Simulation summary

Within G₀W₀@r2SCAN, with the vacuum from r2SCAN, the Ba4Nb2O9(0001) surface in P63/m, #176 is found to have a one-shot GW electron affinity at the most stable facet of -1.07 eV and an ionisation potential of the most stable crystal face from one-shot GW of 4.58 eV.
Within band alignment in G0W0 (on r2SCAN's bands), the cubic O3SrZr(100) surface in Pm-3m, #221 (remark: about 1.3 eV more on a face of like energy; the crystal distorts in a learned potential) is found to have a one-shot GW electron affinity at the most stable facet of 0.49 eV.
the Ca2HfO4(001) surface in Pbca, #61 was studied in G₀W₀@r2SCAN, with the vacuum from r2SCAN, where its one-shot GW electron affinity at the most stable facet equals -0.70 eV and its ionisation potential of the most stable crystal face from one-shot GW equals 6.23 eV.
Within G₀W₀@r2SCAN, with the vacuum from r2SCAN, the Ca4O9Ta2(0001) surface in P-3c1, #165 is found to have a one-shot GW electron affinity at the most stable facet of -1.79 eV and an ionisation potential of the most stable crystal face from one-shot GW of 5.25 eV.
Within G₀W₀@r2SCAN, with the vacuum from r2SCAN, the CaO5Ti2(010) surface in Pmmn, #59 (remark: about 1.5 eV less on a face of like energy) is found to have a one-shot GW electron affinity at the most stable facet of 2.87 eV and an ionisation potential of the most stable crystal face from one-shot GW of 8.41 eV.
the O5Sc2Zn2(11-20) surface in R3m, #160 was studied in G₀W₀@r2SCAN, with the vacuum from r2SCAN, where its one-shot GW electron affinity at the most stable facet equals 1.98 eV and its ionisation potential of the most stable crystal face from one-shot GW equals 6.66 eV.